According to r²SCAN, GdRuZn2 in Fm-3m, cubic has a formation energy of -0.10 eV/atom.
At the r²SCAN+U level, CrCl3 in P63/mcm shows a formation energy of -1.38 eV/atom. In the lab, CrCl3 (hexagonal) shows a formation enthalpy of -563.2 kJ/mol (298 K).
According to PBE, CaFe2O4 in I41/amd has a formation energy of -1.67 eV/atom. In experiments on CaFe2O4 (Pnma), the formation enthalpy is -363.37 kcal/mol (298 K).
According to r²SCAN+rVV10, Mn2Sc7S10 in C2/m, monoclinic has a formation energy of -1.97 eV/atom.
According to r²SCAN+rVV10, Be3SiB2 in I-42d, tetragonal has a formation energy of -0.06 eV/atom.
According to PBE, K2TaSbO6 in Fm-3m, cubic has a formation energy of -2.08 eV/atom.
According to r²SCAN, CaPb3 in Pm-3m, cubic has a formation energy of -0.41 eV/atom.
At the PBEsol level, Pr2MgO4 in Cmce, orthorhombic shows a formation energy of -3.12 eV/atom.
At the r²SCAN level, Ni2TaAl in Fm-3m, cubic shows a formation energy of -0.47 eV/atom.
According to r²SCAN+rVV10, ThSbI in F-43m, cubic has a formation energy of -0.86 eV/atom.
At the r²SCAN level, Cs2RbK3Sb2 in P-4m2, tetragonal shows a formation energy of -0.56 eV/atom.
At the PBE level, NaCl-type lutetium monoselenide shows a formation energy of -1.52 eV/atom.
According to r²SCAN+U, Cs2AgMnF6 in I4/mmm, tetragonal has a formation energy of -2.65 eV/atom.
At the r²SCAN level, Mn3Zn2 in P4/mmm shows a formation energy of -0.10 eV/atom.
According to HSEsol, MgZnTe2 in Pmc21, orthorhombic has a formation energy of -0.78 eV/atom.
According to r²SCAN, Fe2S3 in Cmc21 has a formation energy of -0.46 eV/atom.
According to r²SCAN, TiCoAuAl in F-43m has a formation energy of -0.43 eV/atom.
According to r²SCAN, ε-cobalt in P4132, cubic has a formation energy of 0.05 eV/atom. In the lab, Co (β, fcc, Fm-3m) shows a formation enthalpy of 0.11 kcal/mol (298 K, relative to hexagonal α-Co).
According to r²SCAN+rVV10, Be7BP3 in Amm2 has a formation energy of -0.22 eV/atom.
At the r²SCAN level, SrLaNiO4 in Cmcm, orthorhombic shows a formation energy of -2.65 eV/atom.
According to r²SCAN, CeNiP2 in Pmm2, orthorhombic has a formation energy of -1.11 eV/atom.
According to r²SCAN, Na3WO4Cl in P4/nmm, tetragonal has a formation energy of -2.28 eV/atom.
According to r²SCAN, trirutile-type lithium hexafluoromolybdate(IV) has a formation energy of -2.95 eV/atom.
At the r²SCAN level, CsCu4S3 in P4/mmm, tetragonal shows a formation energy of -0.53 eV/atom.